First-principles data

* ThCr2Si2-type SrCo2Si2: r2SCAN energy given off on taking up solid S 4.57 eV per S atom, mass that the first step takes up as S 12.3 %
* CuAuSn in I4/mmm: r2SCAN (remark: the crystal is unstable) energy given off on taking up solid S 1.10 eV per S atom
* tetragonal ZrCo2Si2 (zirconium cobalt silicide) in I4/mmm: r2SCAN energy given off on taking up solid S 1.91 eV per S atom, mass that the first step takes up as S 12.1 %
* tetragonal YFe2Ge2 (yttrium iron germanide) in I4/mmm: r2SCAN energy given off on taking up solid S 2.59 eV per S atom, mass that the first step takes up as S 9.3 %
* Sr2Fe4GeP3 in P4mm: r2SCAN (remark: the crystal is unstable) energy given off on taking up solid S 4.56 eV per S atom
* MnCo5Ga2 in I4/mmm: r2SCAN (remark: the crystal is unstable) energy given off on taking up solid S 1.87 eV per S atom